First-principles data

When Ti migration by the vacancy mechanism in MoN (Pnma) (on Mo's site, paired with a vacancy of Mo, axes b < c < a) is calculated with optB86b-vdW on r²SCAN geometries (remark: not checked against measurements; the perfect host can distort, which makes this less sure; activation energies built on it missed their lab check), the migration barrier within the (100) plane is 2.96 eV, the upper bound on the 3D migration barrier is 3.28 eV and the E_saddle,max (solute hops) − E_min (solute–vacancy pair) is 2.52 eV.
When a struck Si lattice atom in Si₃N₄ (silicon nitride) (structure: β-Si₃N₄, coordination: 4 N, cell: 182 atoms, temperature: 0 K, knock-on direction: approx. 3° off one of its bond axes heading away from that neighbor, angle from direction to a bonded neighbor: 68°, angle to c axis: 87°, impact parameter: 1.4 Å to N 4.8 Å ahead, recoil energy: 39.1 eV, one trajectory) is calculated with PBEsol on r²SCAN geometries (remark: not checked against measurements), the excess potential energy ΔE_pot over the pristine lattice at the trajectory's highest-energy snapshot is 29.71 eV.
We ran DD-r²SCAN on the nitrogen–aluminum complex (N_O–Al_Hf) in m-hafnium oxide (ground-state structure at each charge state q) (remark: not checked against measurements) and found that its (3+/2+) level relative to the valence band maximum is 1.95 eV, its pressure coefficient of the (+3/+2) transition level relative to the valence band maximum is -11 meV/GPa and its pressure coefficient of E_C − ε(+3/+2) is 18 meV/GPa.
When the boron–boron complex (B_C–B_C) in 4H-silicon carbide (P6₃mc) (4H polytype, charge +1, spin 1/2, on the quasi-cubic site of C and the quasi-cubic site of C, about C1 symmetry, nucleus: Si with 2 C at 1.83 to 1.84 Å and 2 B at 1.97 to 1.98 Å, 1.98 Å from the atom with the most spin) is calculated with HSE06 (remark: probably depends on the cell's size; the isotropic part lacks core polarization), the isotropic part of the ²⁹Si hyperfine tensor is 13.7 MHz and the ²⁹Si dipolar hyperfine coupling T (A∥ = a_iso + 2T) is 3.26 MHz.